Calculated properties

Within rigid-ion Morse (force field), orthorhombic perovskite TiBaO₃ (-1.5% uniaxial strain parallel to [010]) (remark: doubtful) is found to have an elastic strain energy of 2.156 meV per atom and an axial stress under uniaxial loading (tensile positive) of -3.637 GPa. TaCu₂LaBa₂O₈ [#123] was studied in SCAN (remark: doubtful), where its D(E) averaged from about 0.4 eV below to about 0.4 eV above E_F equals 0.132 states/eV per atom.